PBE+D3(BJ) gives InGaSSe in R3m a wavenumber of the lowest-lying optical phonon at the Brillouin zone centre (negative if imaginary) of 49.87 cm-1.
MACE-MPA-0 (machine-learned potential) gives CdHgZnTe3 in Cm a wavenumber of the lowest-lying optical phonon at the Brillouin zone centre (negative if imaginary) of 31.06 cm-1.
PBE gives KAgIn2Se2 in P-3m1 a wavenumber of the lowest-lying optical phonon at the Brillouin zone centre (negative if imaginary) of 43.72 cm-1.
LDA predicts that ScTaS6 in Pm has a wavenumber of the lowest-lying optical phonon at the Brillouin zone centre (negative if imaginary) of 72.69 cm-1.
PBEsol gives AgCuAl in Imm2 a wavenumber of the lowest-lying optical phonon at the Brillouin zone centre (negative if imaginary) of 142.0 cm-1.
PBE+D3(BJ) gives HfZrSnSe6 in P312 a wavenumber of the lowest-lying optical phonon at the Brillouin zone centre (negative if imaginary) of 38.66 cm-1.
PBEsol gives Au6Ag in C2/m a wavenumber of the lowest-lying optical phonon at the Brillouin zone centre (negative if imaginary) of 59.57 cm-1.
PBEsol predicts that In3Ga2P2As3 in R3m has a wavenumber of the lowest-lying optical phonon at the Brillouin zone centre (negative if imaginary) of 34.26 cm-1.
PET-OMat-S (machine-learned potential) gives SnGeSi4 in P3m1 a wavenumber of the lowest-lying optical phonon at the Brillouin zone centre (negative if imaginary) of 58.82 cm-1.
PBE gives NiPdGe2 in Pmn2_1 a wavenumber of the lowest-lying optical phonon at the Brillouin zone centre (negative if imaginary) of 82.12 cm-1.
PBEsol gives Sc2OSSe in P6_3mc a wavenumber of the lowest-lying optical phonon at the Brillouin zone centre (negative if imaginary) of 44.15 cm-1.
Stillinger-Weber (force field) predicts that ordered ZnS0.2Se0.8 in I-4m2 has a wavenumber of the lowest-lying optical phonon at the Brillouin zone centre (negative if imaginary) of 61.15 cm-1.